Simulation summary

Q: What does transition-state theory on rev-vdW-DF2//r2SCAN+rVV10 give for Si2H6 adsorbed on amorphous Si2N2O with surface coverages of 1.7 nm⁻² for NH2, 3.4 nm⁻² for OH and 3.4 nm⁻² for NH (cell footprint 1.18 nm², gas pressure set to 10 Pa) (remark: not checked against measurements; one patch of a glass that a learned potential made; the slab has a lower form)?
A: The log10 of the equilibrium fractional coverage by the intact molecule, ignoring reactions (250 °C) is -8.3.